DFT results

DFT-r2SCAN gives La$_5$Sn$_{11}$ in Immm a reflectivity at 450 nm of 56 %, a reflectivity at 550 nm of 56 %, a reflectivity at 633 nm of 57 % and a reflectivity at 650 nm of 58 %.
DFT-r2SCAN predicts that PdAgAl$_2$ in P4/mmm has a spectral position of the reflectivity minimum of 750 nm and a reflectance at the local minimum of the reflection spectrum of 52 %.
r2SCAN+U gives FrZnCrF$_6$ in Imma a magnetic moment of 0.0 μB/atom.
r2SCAN shifted to the HSE06 gap gives CdBeS2 in P-4m2 a direct absorption onset at α = 1 μm⁻¹ of 3.27 eV, a computed absorption threshold measured from the band-gap energy of 0.04 eV, a direct absorption onset at α = 10 μm⁻¹ of 4.43 eV, an α$_{dir}$(589 nm) of 0.00 per μm and a photovoltaic efficiency limit of a 0.5 μm film from direct optical transitions of 2.3 %.
r2SCAN+rVV10 predicts that La$_3$BiS$_6$ in Cmc2$_1$ has a ΔE$_f$ of -2.0 eV atom⁻¹.
DFT-r2SCAN predicts that Ta$_2$IrAu in P4/mmm has an average QTAIM atomic volume of Ta of 13.8 Å³, an average QTAIM atomic volume of Ir of 18.6 Å³ and an average QTAIM atomic volume of Au of 20.0 Å³.
r2SCAN+U predicts that Ra$_2$NbVO$_6$ in I4/mmm has an average Ra Bader charge of 1.62 e, an average Nb Bader charge of 2.77 e, an average V Bader charge of 1.97 e and an average O Bader charge of -1.33 e.
r2SCAN+U predicts that Sr$_2$NiNbO$_6$ in I4/m has an average Sr Bader charge of 1.63 e, an average Ni Bader charge of 1.50 e, an average Nb Bader charge of 2.79 e and an average O Bader charge of -1.26 e.